First-principles data

orthorhombic SnAu in Fddd, #70 was studied in r²SCAN, where its density ρ equals 11.64 g/cm3, its average nearest-neighbor distance ⟨d<sub>NN</sub>⟩ equals 2.821 Å, its cell length a equals 7.211 Å, its unit-cell parameter b equals 8.665 Å and its c-axis length equals 11.53 Å. In the lab, SnAu (δ, NiAs type, P63/mmc) shows a density of 11.74 g/cm³. Within HSE06, rhombohedral SnCaS<sub>3</sub> in R-3c, #167 is found to have a density ρ of 3.695 g/cm3, an average nearest-neighbor distance ⟨d<sub>NN</sub>⟩ of 2.585 Å, a cell length a of 7.000 Å, a c-axis length of 16.20 Å and an average distance from the Ca site to its 3 nearest neighbors of 2.749 Å. tetragonal InB<sub>4</sub>P<sub>4</sub>Sb in I-4, #82 was studied in r²SCAN, where its density ρ equals 4.455 g/cm3, its average nearest-neighbor distance ⟨d<sub>NN</sub>⟩ equals 2.078 Å, its cell length a equals 7.766 Å, its c-axis length equals 4.990 Å and its average distance from the In site to its 4 nearest neighbors equals 2.458 Å. Within HSE06, AlNO4 in P21 is found to have a density ρ of 2.595 g/cm3, an average nearest-neighbor distance ⟨d<sub>NN</sub>⟩ of 1.413 Å, a cell length a of 4.486 Å, a unit-cell parameter b of 7.645 Å, a c-axis length of 4.516 Å and a β (conventional cell) of 119.8 degrees. Ta3Si in Pm-3m was studied in r²SCAN, where its density ρ equals 14.18 g/cm3, its average nearest-neighbor distance ⟨d<sub>NN</sub>⟩ equals 2.870 Å, its cell length a equals 4.059 Å and its average distance from the Ta site to its 12 nearest neighbors equals 2.870 Å. Experimentally, Ta3Si (PTi3 type, P42/n) has a density of 14.11 g/cm³. Within GGA-PBEsol, cubic Mn<sub>4</sub>TiSc in F-43m, #216 is found to have a density ρ of 6.761 g/cm3, an average nearest-neighbor distance ⟨d<sub>NN</sub>⟩ of 2.518 Å, a cell length a of 6.747 Å and an average distance from the Sc site to its 16 nearest neighbors of 2.829 Å. CdHgSn2Se2 in Pm was studied in GGA-PBEsol, where its density ρ equals 7.676 g/cm3, its average nearest-neighbor distance ⟨d<sub>NN</sub>⟩ equals 2.838 Å, its average nearest-neighbor distance around Hg (CN = 6) equals 3.012 Å and its average nearest-neighbor distance around Cd (CN = 6) equals 2.959 Å. rhombohedral AlRhRu<sub>4</sub>Mo<sub>2</sub> in R-3m, #166 was studied in r²SCAN, where its density ρ equals 10.65 g/cm3, its average nearest-neighbor distance ⟨d<sub>NN</sub>⟩ equals 2.528 Å, its cell length a equals 4.299 Å, its c-axis length equals 21.22 Å and its average distance from the Rh site to its 14 nearest neighbors equals 2.808 Å.